Simulation summary

* HfTa [R-3m]: MACE-MPA-0 (machine-learned potential) formation energy per atom 0.21 eV atom⁻¹
* CrFe$_2$BAs [Cmcm]: DFT-PBE cell volume per atom 11.5 Å3/atom
* ordered GaSe$_{0.5}$S$_{0.5}$, 2D form, in-plane strain: +2%, biaxial: PBE+SOC electron affinity χ 4.28 eV
* praseodymium titanium oxide PrTiO$_3$ [R$\bar{3}$c], biaxially strained by +2% in the (0001) plane: PET-OMat-S (machine-learned potential) E$_{strained}$ − E$_{unstrained}$ 9.562 meV atom⁻¹, average in-plane stress (tensile positive) 6.289 GPa
* Li2BiVO6 [P4/m]: DFT-r2SCAN (remark: doubtful) DOS within ~0.2 eV of E$_F$ 0.064 states/eV per atom
* corundum-type Ti$_2$O$_3$: DFT-PBE theoretical band gap 0.00 eV [expt.: band gap = 0.1 eV (corundum, approximate, low-temperature insulating phase)]
* GeSi5N8 [Pm], -1% biaxial strain in the (010) plane: DFT-r2SCAN cell volume per atom 10.5 Å3/atom
* moganite (SiO$_2$) [C2/c], +2% axial strain in the [001] direction: Vashishta (force field) E$_{strained}$ − E$_{unstrained}$ 0.905 meV atom⁻¹, uniaxial stress (tension positive) 1.127 GPa